1. Pb₄SnS₄Se in R3̄m, (0001) biaxial strain, ε = -1%: HISS calculated smallest direct gap 0.627 eV, energy relative to the unstrained cell 1.560 meV/atom, mean in-plane stress, positive in tension -0.938 GPa
2. Cd₂SnGeP₄ in I4̄, (100) biaxial strain, ε = +2.4%: HSE06 calculated smallest direct gap 1.204 eV, energy relative to the unstrained cell 8.268 meV/atom, mean in-plane stress, positive in tension 2.254 GPa